First-principles data

crystal, space group, case, method, remark, result
NbCoNiAl, "F-43m, No. 216", "(001) biaxial strain, ε = -1%", PBEsol, -, density of electronic states g(E) within roughly 0.2 eV on either side of the Fermi level 1.005 states/eV per atom; Fermi velocity averaged over the Fermi surface 2.078 10⁵ m/s; spin polarization near EF -21.99 %; max. atomic spin moment ms 0.464 μB; MCA energy (positive for easy-axis anisotropy) -0.003 meV per atom; MAE per unit volume (positive for easy-axis anisotropy) -0.040 MJ/m³
Hf4MnCu, "P4/mmm, No. 123", -0.5% strain applied along the [100] axis, PBEsol, -, density of electronic states g(E) within roughly 0.2 eV on either side of the Fermi level 1.280 states/eV per atom; spin polarization near EF -19.11 %; max. atomic spin moment ms 0.344 μB; ΔE vs. the undeformed cell 0.224 meV per atom; axial stress under uniaxial loading (tensile positive) -0.811 GPa
MgRhSi2, "P21/m, No. 11", -, HSEsol, -, density of electronic states g(E) within roughly 0.2 eV on either side of the Fermi level 0.248 states/eV per atom
VW2S6, "Cm, No. 8", lattice fixed to that of TaW2S6, vdW-DF2, "doubtful: the average over energy may be far from the value at the Fermi level itself, and can even change the other way", density of electronic states g(E) within roughly 0.2 eV on either side of the Fermi level 0.353 states/eV per atom
Ti3IrPt2Si3, "P3m1, No. 156", -, LDA, "doubtful: the average over energy may be far from the value at the Fermi level itself, and can even change the other way", density of electronic states g(E) within roughly 0.2 eV on either side of the Fermi level 0.480 states/eV per atom
W6PtRh, "P4/mmm, No. 123", -, rSCAN, -, density of electronic states g(E) within roughly 0.2 eV on either side of the Fermi level 0.858 states/eV per atom
L12 Mn3Ge, "Pm-3m, No. 221", "(111) biaxial strain, ε = +1.6%", r2SCAN, doubtful, density of electronic states g(E) within roughly 0.2 eV on either side of the Fermi level 0.716 states/eV per atom; spin polarization near EF -28.72 %
CrV2MoN4, "P-3m1, No. 164", "(0001) biaxial strain, ε = +2%", PBEsol, -, density of electronic states g(E) within roughly 0.2 eV on either side of the Fermi level 0.396 states/eV per atom; ΔE vs. the undeformed cell 15.45 meV per atom; mean in-plane stress (negative in compression) 14.09 GPa
γ-TiCu, P4/nmm, +0.75% shear strain between [001] and [100], HSE06, -, density of electronic states g(E) within roughly 0.2 eV on either side of the Fermi level 0.438 states/eV per atom; Fermi velocity averaged over the Fermi surface 4.764 10⁵ m/s; ΔE vs. the undeformed cell 0.239 meV per atom; shear stress component 0.642 GPa
Hf3W, "Immm, No. 71", lattice fixed to that of Ta3W, PBEsol, -, density of electronic states g(E) within roughly 0.2 eV on either side of the Fermi level 1.107 states/eV per atom; Fermi velocity averaged over the Fermi surface 4.180 10⁵ m/s; Hill-averaged shear modulus GH 73.03 GPa; modulus of elasticity (Hill average) 196.6 GPa; isotropic Poisson ratio (VRH) 0.346; vL (polycrystal) 4.212 km s⁻¹
Al2NiAg3, "C2/m, No. 12", -, r2SCAN+rVV10, -, density of electronic states g(E) within roughly 0.2 eV on either side of the Fermi level 0.328 states/eV per atom
SrMoS3, "Pm-3m, No. 221", external pressure of 6 GPa, BEEF-vdW, -, density of electronic states g(E) within roughly 0.2 eV on either side of the Fermi level 0.507 states/eV per atom